{"formula": "Li3InN2", "sg": "Ia-3", "xc": "the Wannier-Mott model (on r2SCAN's masses and permittivity)", "Wannier exciton Bohr radius aX [Å]": 14.4, "exciton binding energy in the hydrogenic Wannier model [eV]": 0.090}
{"formula": "Ga11P9Se2S", "sg": "I212121", "xc": "the Wannier-Mott model (on r2SCAN's masses and permittivity)", "Wannier exciton Bohr radius aX [Å]": 31.1, "exciton binding energy in the hydrogenic Wannier model [eV]": 0.027}
{"formula": "defect chalcopyrite Hg2SnSe4", "sg": "I-4", "xc": "the Wannier-Mott model (on r2SCAN's masses and permittivity)", "Wannier exciton Bohr radius aX [Å]": 73.7, "exciton binding energy in the hydrogenic Wannier model [eV]": 0.011}
{"formula": "NaCdP", "sg": "Pnma", "xc": "the Wannier-Mott model (on r2SCAN's masses and permittivity)", "Wannier exciton Bohr radius aX [Å]": 105.2, "exciton binding energy in the hydrogenic Wannier model [eV]": 0.007}
{"formula": "HgBr2 (mercury bromide)", "sg": "P42/nmc, no. 137", "xc": "the Wannier-Mott model (on r2SCAN's masses and permittivity)", "Wannier exciton Bohr radius aX [Å]": 13.4, "exciton binding energy in the hydrogenic Wannier model [eV]": 0.119}
{"formula": "BrSSb", "sg": "Pnma, no. 62", "xc": "the Wannier-Mott model (on r2SCAN's masses and permittivity)", "Wannier exciton Bohr radius aX [Å]": 9.9, "exciton binding energy in the hydrogenic Wannier model [eV]": 0.099}
{"formula": "Ag2Te", "sg": "P21/c", "xc": "the Wannier-Mott model (on r2SCAN's masses and permittivity)", "Wannier exciton Bohr radius aX [Å]": 75.0, "exciton binding energy in the hydrogenic Wannier model [eV]": 0.009}
{"formula": "Nb2Pd3Se8 (niobium palladium selenide)", "sg": "Pbam, no. 55", "xc": "the Wannier-Mott model (on r2SCAN's masses and permittivity)", "Wannier exciton Bohr radius aX [Å]": 11.7, "exciton binding energy in the hydrogenic Wannier model [eV]": 0.049}
{"formula": "Na3S3Sb", "sg": "R3m, no. 160", "xc": "the Wannier-Mott model (on r2SCAN's masses and permittivity)", "Wannier exciton Bohr radius aX [Å]": 23.0, "exciton binding energy in the hydrogenic Wannier model [eV]": 0.054}
{"formula": "HgLi2Se4Si", "sg": "I-42m, no. 121", "xc": "the Wannier-Mott model (on r2SCAN's masses and permittivity)", "Wannier exciton Bohr radius aX [Å]": 22.0, "exciton binding energy in the hydrogenic Wannier model [eV]": 0.054}
{"formula": "Li2Hg2S3", "sg": "I-4m2", "xc": "the Wannier-Mott model (on r2SCAN's masses and permittivity)", "Wannier exciton Bohr radius aX [Å]": 30.2, "exciton binding energy in the hydrogenic Wannier model [eV]": 0.035}
{"formula": "ordered Hg0.25Zn0.75O", "sg": "C2, no. 5", "xc": "the Wannier-Mott model (on r2SCAN's masses and permittivity)", "Wannier exciton Bohr radius aX [Å]": 11.3, "exciton binding energy in the hydrogenic Wannier model [eV]": 0.132}
{"formula": "RbAu", "sg": "Pm-3m", "xc": "the Wannier-Mott model (on r2SCAN's masses and permittivity)", "Wannier exciton Bohr radius aX [Å]": 25.2, "exciton binding energy in the hydrogenic Wannier model [eV]": 0.053}
{"formula": "LiAu3O2 (lithium gold oxide)", "sg": "Ibam, no. 72", "xc": "the Wannier-Mott model (on r2SCAN's masses and permittivity)", "Wannier exciton Bohr radius aX [Å]": 14.2, "exciton binding energy in the hydrogenic Wannier model [eV]": 0.056}
{"formula": "ordered In0.5Ga0.5S", "sg": "R3m, no. 160", "xc": "the Wannier-Mott model (on r2SCAN's masses and permittivity)", "Wannier exciton Bohr radius aX [Å]": 20.7, "exciton binding energy in the hydrogenic Wannier model [eV]": 0.061}
{"formula": "Cu2ZnSnS4", "sg": "Pc", "xc": "the Wannier-Mott model (on r2SCAN's masses and permittivity)", "Wannier exciton Bohr radius aX [Å]": 53.8, "exciton binding energy in the hydrogenic Wannier model [eV]": 0.015}